Computed values

At the DFT-HSE06 level, the (011) surface of Ba3NbP3O [Pnma] (ending in BaP over BaP and NbO, from the bulk band edges) shows a valence band maximum below the vacuum level of 3.71 eV. At the DFT-HSE06 level, the (010) facet of MgTi11O20 [No. 8] (terminated by 2 O over Ti2O2, Ti2O2, 2 O and MgTiO2, from the bulk band edges) shows an electron affinity χ of 3.43 eV. At the r²SCAN with HSE06 band edges level, As incorporated on the Si sublattice in barium hexafluorosilicate [No. 166] (remark: further charges may be stable) shows a number of unpaired electrons in the +1 charge state of 0.00, a number of unpaired electrons in the 0 charge state of 1, a number of unpaired electrons in the -1 charge state of 0.00 and a number of unpaired electrons in the -3 charge state of 0.00. According to DFT-r2SCAN, a complex of a missing C atom and Si on the C site in 4H-silicon carbide (remark: Si_C–v_C(-2) can rearrange into a lower defect; Si_C–v_C can rearrange into a lower defect) has a binding energy of the complex (positive means attraction) for (Si_C-V_C)^{2-} formed from Si_C^{0} + V_C^{2-} of 1.12 eV. At the DFT-r2SCAN level, dilute C incorporated on the B sublattice in hexagonal tantalum diboride (remark: with a chemical potential of -0.46 eV for the replaced atom) shows a heat of solution ΔH_sol from the pure element of 2.59 eV. At the DFT-r2SCAN level, TiV3O8 [No. 8] shows a formation energy from the elements of -2.79 eV per atom. At the DFT-r2SCAN level, F hopping between interstitial positions in indium phosphide [No. 216] (zinc-blende, singly negative) shows a three-dimensional migration energy of 1.10 eV. At the DFT-HSE06 level, Co on Sn's site in Ag2BeSnS4 [I-4] shows a (0/-) CTL above the VBM of 0.37 eV, a (0/-) CTL below the CBM of 1.71 eV, a (-/2-) CTL above the VBM of 1.06 eV and a (-/2-) CTL below the CBM of 1.01 eV. At the DFT-HSE06 level, Li incorporated on the Cd sublattice in cadmium arsenate [No. 14] (site 4e at 0.36 0.69 0.63) shows a (+/0) CTL above the VBM of 0.52 eV, a (+/0) CTL below the CBM of 2.99 eV, a (0/-) CTL above the VBM of 0.70 eV and a (0/-) CTL below the CBM of 2.80 eV. At the r²SCAN with HSE06 band edges level, interstitial Li in AuOF [R-3] (in equilibrium with the phases into which the crystal would decompose) (remark: further charges may be stable) shows a formation energy (charge +1, Fermi level at VBM) of -0.89 eV. At the r²SCAN with HSE06 band edges level, Eu on Mg's site in Mg6SeS5 [C2/m] (site 8j at 0.24 0.33 0.75) shows a number of unpaired electrons in the +1 charge state of 6 and a number of unpaired electrons in the 0 charge state of 7. At the DFT-r2SCAN level, a neutral missing P atom in TmNi2P2 [No. 139] (P-rich) shows a ΔEf of 2.57 eV.